First-principles data

[TPSS] In2GaTe2Se (P3m1), neutral In vacancy (next to 6 Te), 24-atom cell, from the pure elements (remark: doubtful: it includes the strain energy of another functional's geometry): formation enthalpy = 0.1 eV
[DFT (LDA)] NaCuAs (P63/mmc), neutral Cu vacancy, 24-atom cell, from the pure elements (remark: doubtful): formation enthalpy = 1.1 eV
[PET-OMat-S (machine-learned potential)] NbCo2 (Fd-3m), neutral Nb on the Co site (Nb_Co), 24-atom cell, Co-rich: formation enthalpy = 1.4 eV
[DFT (LDA)] InGa5As2Sb4 (P3m1), neutral Ga monovacancy (V_Ga) (site 4 of 5), 36-atom cell, from the pure elements (remark: doubtful): formation enthalpy = 2.0 eV
[DFT (PBEsol)] Sc2BC2 (I4/mmm), neutral B monovacancy (V_B), under -0.75% of biaxial strain in the (001) plane, 25-atom cell, from the pure elements: formation enthalpy = 3.9 eV
[DFT (PBEsol)] ordered Sn1.5Ge0.5SiN4 (Pm), neutral N monovacancy (V_N) (site 8 of 8), 28-atom cell, from the pure elements: formation enthalpy = 1.0 eV
[PBE+D3] tetragonal SiS2 (I-42d), neutral Si vacancy, 30-atom cell, Si-rich (remark: doubtful: it includes the strain energy of another functional's geometry): formation enthalpy = 4.5 eV
[DFT (PBE)] HfNbCN (R3m), neutral Nb vacancy, 28-atom cell, from the pure elements (remark: doubtful: it includes the strain energy of another functional's geometry): formation enthalpy = 3.1 eV
[LAK] ordered BaZr0.5Hf0.5O3 (P4/mmm), neutral O monovacancy (V_O) (next to 2 Zr), 30-atom cell, from the pure elements (remark: doubtful: it includes the strain energy of another functional's geometry): formation enthalpy = 7.1 eV
[DFT (LDA)] ZnZr2 (I4/mmm), neutral Zn monovacancy (V_Zn), 27-atom cell, Zn-rich: formation enthalpy = 1.5 eV
[DFT (PBEsol)] disodium metasilicate (Cmc21), neutral O monovacancy (V_O) (4-fold site), 36-atom cell, from the pure elements: formation enthalpy = 5.8 eV
[PET-OMAD-S (machine-learned potential)] Ge6S2SeTe3 (P1), neutral S monovacancy (V_S) (site 1 of 2), 24-atom cell, from the pure elements: formation enthalpy = 2.1 eV